DFT results

formula; space group; system; functional; remark; result
CrWB8 (chromium tungsten boride); Pmn21; superlattice with a 2 + 2 repeat; r2SCAN+rVV10; doubtful: it includes the strain energy of another functional's geometry; formation energy per atom -0.18 eV per atom
BeAlGaTe4 (beryllium aluminum gallium telluride); I-4; superlattice with a 1 + 1 repeat; DFT (r2SCAN); -; harmonic average of the effective mass of holes over crystal directions 0.307 m_e
InSeH; Pm; -; DFT (LDA); doubtful: it relaxed to a cell whose proportions differ from the given one's by over 8%; volume 22.5 Å^3/atom
intermetallic MgNbCo2; Fm-3m; -; hybrid DFT (HSE06); -; "density of electronic states g(E) within roughly 0.4 eV on either side of the Fermi level 0.516 states/eV per atom; spin polarization near EF -14.21 %; highest spin moment of any atom 1.833 Bohr magnetons"
WCrNi; Imma; -; AM05; -; density of electronic states g(E) within roughly 0.4 eV on either side of the Fermi level 1.104 states/eV per atom
intermetallic TaNbCr4; F-43m; -; SevenNet-l3i5 (machine-learned potential); -; volume 14.0 Å^3/atom
AgIn3Sb2Se2; P-4m2; -; r2SCAN+rVV10; doubtful: it includes the strain energy of another functional's geometry; formation energy per atom -0.31 eV per atom
ZrTiCl4Br4; P2; superlattice with a 1 + 1 repeat; rev-vdW-DF2; -; formation energy per atom -1.72 eV per atom
intermetallic Ti6SnPb; F4132; superlattice with a 2 + 2 repeat; MACE-MPA-0 (machine-learned potential); -; "shear modulus (VRH average) 39.66 GPa; VRH-averaged elastic modulus E 106.1 GPa; νH 0.338; longitudinal sound velocity vl (polycrystalline) 4.816 km/s; polycrystalline transverse sound velocity 2.382 km/s; ΘD (elastic) 302.6 K"
intermetallic V2IrRh; Cmmm; superlattice with a 1 + 1 repeat; hybrid DFT (HSE06); -; "density of electronic states g(E) within roughly 0.4 eV on either side of the Fermi level 0.238 states/eV per atom; shear modulus (VRH average) 137.1 GPa; VRH-averaged elastic modulus E 354.4 GPa; νH 0.292; longitudinal sound velocity vl (polycrystalline) 6.144 km/s; polycrystalline transverse sound velocity 3.330 km/s"
MoPdPt; Cmmm; 1 + 1 superlattice; HSE03; -; volume 14.9 Å^3/atom
In2NbVO8; Amm2; 1 + 1 superlattice; DFT-PBEsol; -; formation energy per atom -2.15 eV per atom